Pd3Si4 (C2/m) was studied in SevenNet-0 (machine-learned potential) (remark: without LO-TO splitting), where its highest zone-center phonon frequency equals 326 cm⁻¹.
Within GGA-PBEsol, hexagonal Sn4C2TeSe (P-6m2) (remark: without LO-TO splitting) is found to have a highest zone-center phonon frequency of 235 cm⁻¹.
Within SevenNet-l3i5 (machine-learned potential), orthorhombic Mn-Pt-Cu-Au compound Mn4Pt2CuAu (C222) (remark: without LO-TO splitting) is found to have a highest zone-center phonon frequency of 246 cm⁻¹.
rhombohedral Cs-K-In-Bi compound CsKInBi (R3m) was studied in GGA-PBEsol (remark: without LO-TO splitting), where its highest zone-center phonon frequency equals 145 cm⁻¹.
rhombohedral BiScCl6 (bismuth scandium chloride) (R-3) was studied in PET-OMat-S+D3(BJ) (machine-learned potential) (remark: without LO-TO splitting), where its highest zone-center phonon frequency equals 302 cm⁻¹.
Within MACE-MPA-0 (machine-learned potential), MnRu8Pt2Pd (Amm2) (remark: not the ground state; without LO-TO splitting) is found to have a highest zone-center phonon frequency of 187 cm⁻¹.
trigonal Ni-Cu-In-Bi compound NiCuIn2Bi4 (P3m1) was studied in PET-OMat-S (machine-learned potential) (remark: without LO-TO splitting), where its highest zone-center phonon frequency equals 143 cm⁻¹.
rhombohedral P4Te3 (R-3m) was studied in SevenNet-l3i5 (machine-learned potential) (remark: doubtful: it relaxed to a cell whose proportions differ from the given one's by over 8%; without LO-TO splitting), where its highest zone-center phonon frequency equals 292 cm⁻¹.